Crystal  Case  Theory  ²⁷Al quadrupolar coupling constant [MHz]  net spin within the atom's Voronoi cell [electrons]
wurtzite aluminum nitride  boron-for-aluminum substitution complexed with a lithium-for-aluminum substitution (B_Al–Li_Al), charge -1, spin 1/2, about C1 symmetry, nucleus: Al with 4 N at 1.87 to 1.95 Å, 1.95 Å from the atom with the most spin  DD-PBE0 on HSE06 geometries  5.52  -0.001